Formula	Space group	Functional	Result
La8RhIrPt2	P2/m	r²SCAN	N(EF) with SOC 0.76 per eV per atom; E_coh (SOC) 5.11 eV/atom
PtAg3Au4	I4/mmm	r²SCAN	N(EF) with SOC 0.31 per eV per atom
La2Pt4Si3Sb	P-4m2	r²SCAN	N(EF) with SOC 0.52 per eV per atom
Sr2LaPt9	R-3m	r²SCAN	N(EF) with SOC 0.58 per eV per atom
Hf2AlB6	P6/mmm	r²SCAN	N(EF) with SOC 0.15 per eV per atom; E_coh (SOC) 6.52 eV/atom
Pd5AgBi	P4/mmm	r²SCAN	N(EF) with SOC 0.57 per eV per atom
Ca3Ni7Pt2	R-3m	r²SCAN	N(EF) with SOC 0.63 per eV per atom; E_coh (SOC) 4.30 eV/atom
Ni4CuSn	C2/m	r²SCAN	N(EF) with SOC 0.71 per eV per atom
Zr2TiTe6	C2/m	r2SCAN+rVV10	N(EF) with SOC 0.35 per eV per atom
Pd3AgTe	P21/m	r²SCAN	N(EF) with SOC 0.36 per eV per atom
Cu8Au2Si	C2/m	r²SCAN	N(EF) with SOC 0.31 per eV per atom
Ba5Ga2Sn5	C2/m	r²SCAN	N(EF) with SOC 0.37 per eV per atom
La4Ir2I3	P-3m1	r2SCAN+rVV10	N(EF) with SOC 0.56 per eV per atom
Y4SnSb2Se	P2/m	r2SCAN+rVV10	N(EF) with SOC 0.14 per eV per atom
PdSnSb	P21/c	r²SCAN	N(EF) with SOC 0.19 per eV per atom
Sr2PdPtZn	Imm2	r²SCAN	N(EF) with SOC 0.46 per eV per atom
La2Au15Sn2	R-3m	r²SCAN	N(EF) with SOC 0.44 per eV per atom
Ba7InBi2O2	I4/mmm	r2SCAN+rVV10	N(EF) with SOC 0.16 per eV per atom
GeTeSe	Pmm2	r2SCAN+rVV10	N(EF) with SOC 0.26 per eV per atom
UOs2Si2	I4/mmm	r²SCAN	N(EF) with SOC 0.66 per eV per atom
SrBiPtO6	P312	r²SCAN	N(EF) with SOC 0.57 per eV per atom
V5W2Cr	I4/mmm	r²SCAN	N(EF) with SOC 1.02 per eV per atom; E_coh (SOC) 5.23 eV/atom
Ta2Nb5V	I4/mmm	r²SCAN	N(EF) with SOC 1.25 per eV per atom; E_coh (SOC) 6.41 eV/atom
CaIr2Si	I41/amd	r²SCAN	N(EF) with SOC 0.36 per eV per atom; E_coh (SOC) 5.69 eV/atom
Co5NiPt4	Pmmm	r²SCAN	N(EF) with SOC 0.67 per eV per atom; E_coh (SOC) 4.92 eV/atom
Pt12Zn3Al	P4/mmm	r²SCAN	N(EF) with SOC 0.89 per eV per atom; E_coh (SOC) 4.79 eV/atom
ThPt4Ge12	Im-3	r²SCAN	N(EF) with SOC 0.44 per eV per atom
NbWMo2	Immm	r²SCAN	N(EF) with SOC 0.41 per eV per atom
Mg2WPd9	P4/mmm	r²SCAN	N(EF) with SOC 0.52 per eV per atom
HoAuPb	F-43m	r²SCAN	N(EF) with SOC 0.06 per eV per atom
MgHf2Zn6	P6/mmm	r²SCAN	N(EF) with SOC 0.34 per eV per atom; E_coh (SOC) 2.73 eV/atom
W2Rh9Zn	P4/mmm	r²SCAN	N(EF) with SOC 0.66 per eV per atom; E_coh (SOC) 5.59 eV/atom